{"compound": "Cr2Co3Ni3", "space_group": "Pmmm", "system": "Ag substituting for Ni (next to 6 Co, 4 Cr and 2 Ni), 1 in 12", "method": "r2SCAN", "remark": "doubtful: the cells may be in different spin or electronic states, so their differences needn't come from the stated change", "substitution energy [eV]": 0.81}
{"compound": "CuPtBa", "space_group": "P-6m2", "system": "Sr_Ba, sublattice concentration 1/8", "method": "PET-OMat-S (machine-learned potential)", "substitution energy [eV]": -0.16}
{"compound": "In4Te2SeS", "space_group": "R3m", "system": "Al substituting for In (site 1 of 4), 1 in 16", "method": "r2SCAN+D3(BJ)-ATM+SOC", "substitution energy [eV]": -0.10}
{"compound": "chalcopyrite-type SnZnSb2", "system": "Re_Zn, sublattice concentration 1/8", "method": "r2SCAN", "substitution energy [eV]": 3.06}
{"compound": "anti-ThCr2Si2-type BiLa2O2", "system": "Na_La, sublattice concentration 1/10", "method": "PET-MAD-S 1.6 (machine-learned potential)", "substitution energy [eV]": 3.51}
{"compound": "Ag2SiTe3", "space_group": "Cm", "system": "Au_Ag, sublattice concentration 1/12", "method": "r2SCAN+rVV10+SOC", "remark": "doubtful: it includes the strain energy of another functional's geometry", "substitution energy [eV]": 0.35}
{"compound": "MoCs3O3F3", "space_group": "R3", "system": "Nb_Mo, sublattice concentration 1/4", "method": "r2SCAN", "substitution energy [eV]": 0.07}
{"compound": "Al3Au7La2", "space_group": "P2/m", "system": "Pb_Al (next to 2 Al and 6 Au), sublattice concentration 1/6", "method": "OFR2", "remark": "doubtful: it includes the strain energy of another functional's geometry", "substitution energy [eV]": 0.92}
{"compound": "Pt2TiSSe5", "space_group": "P3m1", "system": "I_S, sublattice concentration 1/4", "method": "r2SCAN+D3(BJ)", "substitution energy [eV]": 0.79}
{"compound": "YZr4Ru5", "space_group": "P4/mmm", "system": "Hf substituting for Y, 1 in 4", "method": "PET-OMat-S (machine-learned potential)", "substitution energy [eV]": -0.65}
{"compound": "Co3V", "space_group": "Pm-3m", "system": "Mo_V, sublattice concentration 1/8", "method": "mBEEF", "substitution energy [eV]": 0.88}
{"compound": "rocksalt InP", "space_group": "Fm-3m", "system": "Zr_In, sublattice concentration 1/16", "method": "PET-OMat-S (machine-learned potential)", "substitution energy [eV]": -2.11}